Simulation summary

Crystal	Method	Remark	Reaction enthalpy change, ΔH_rxn (298 K) [kJ mol⁻¹]
gas-phase reaction In(OMe)3 → InH(OMe)2 + HCHO	r²SCAN-D4//PBE0-D3(BJ)	not checked against measurements	94.2